First-principles data

Task: estimate the hybrid DFT (HSE06) result for the point defect H(i) in anatase TiO2 (most favourable atomic arrangement for each defect charge) (remark: not checked against measurements).
Answer: P_min (q = +1, E_F at VBM), lowest principal value of the elastic dipole tensor P_ij (P > 0 for expansion) 2.4 eV, middle principal elastic dipole moment at charge +1, Fermi level at VBM (sign convention: positive expands the crystal) 3.7 eV and P_1 in the +1 charge state for E_F = E_v (elastic dipole principal values ordered P_1 ≥ P_2 ≥ P_3, positive for dilatation of the crystal) 4.9 eV

Q: What does r2SCAN on HSE06 geometries give for the Sn(Ga)–F(i) complex in monoclinic InGaZnO4 (space group No. 10) (Ga and Zn ordered in rows, charge +1, spin 1/2, about Cs symmetry, nucleus: F with 2 Zn at 1.95 Å and 1 Sn at 2.07 Å, part of the defect, 2.29 Å from the atom with the most spin) (remark: in a test radical the isotropic part was over 25% off the all-electron value)?
A: The ¹⁹F isotropic hfc constant is 106 MHz and the anisotropic hf coupling A_aniso of ¹⁹F (A∥ = A_iso + 2A_aniso) is 48.1 MHz.